1. calcium magnesium carbide CaMgC3 (Pmn21): DFT (LDA) mean electron effective mass 0.56 electron masses
2. Sr-Ca-Au compound Sr2CaAu (Cmcm): LAK density of states within about 0.4 eV of the Fermi level 0.881 states/eV per atom
3. Ti2WAgAl8 (P4mm), Ge substituting for Al (next to 8 Al and 4 W), 1 in 16: PET-OMat-S (machine-learned potential) substitution energy 0.81 eV
4. calcium titanium nitride CaTiN2 (Pmmn), (100) surface plane, 3.6 Å slab: r2SCAN+rVV10 calculated band gap 2.14 eV